* Mo2Ti (space group No. 129): DFT (r2SCAN) bulk resistivity × MFP, c direction 13.65 10⁻¹⁶ Ω m²
* AlZnCu4TiSc (space group No. 123): DFT (r2SCAN) intrinsic resistivity at 300 K 19 uOhm cm
* Ga3BNAs3 (space group No. 38): vdW-DF2 volume 19 Å3/atom
* CoAu5 (space group Cmmm): LDA+SOC (remark: not the ground state) electronic DOS in a window of about ±0.2 eV centered on the Fermi energy 1.184 states/eV per atom, largest single-site spin moment (m_max) 1.660 μB, max. abs. orbital moment on a single atom 0.128 μB
* Ni4LaMg (space group No. 216): DFT (PBEsol) electronic DOS in a window of about ±0.2 eV centered on the Fermi energy 0.985 states/eV per atom, unscreened plasma energy averaged over polarisation directions 3.350 eV, mean ρ0 × λ over crystal directions 11.37 10⁻¹⁶ Ω m²
* Ru2Nb2CN2 (space group No. 44): DFT (r2SCAN) enthalpy of formation -0.3 eV/atom
* Sc4HfTiIn6 (space group I4/mmm): MACE-MPA-0 (machine-learned potential) enthalpy of formation -0.3 eV/atom
* RbCsHOCl (space group No. 1), +0.75% biaxial strain in the (001) plane: HISS (remark: doubtful: the cell may not be fully relaxed; without LO-TO splitting) top zone-centre optical mode 3954 cm-1
* InZn2Pt (space group No. 119), on the lattice of PtAu2In: mBEEF electronic DOS in a window of about ±0.2 eV centered on the Fermi energy 0.258 states/eV per atom, average electron speed at the Fermi level 9.013 10⁵ m/s
* ZrPtCuAl (space group F-43m): SOGGA11 wavenumber of the lowest-lying optical phonon at the Brillouin zone centre (negative if imaginary) 76.39 cm-1
* NiCs2F5 (space group No. 123): hybrid DFT (HSE06) highest Γ-point phonon frequency of the simulation cell 586.8 cm-1, largest single-site spin moment (m_max) 0.881 μB
* InPdAu2 (space group No. 119): DFT (r2SCAN) (remark: doubtful: two programs disagree under PBEsol) lattice parameter c 8.129 Å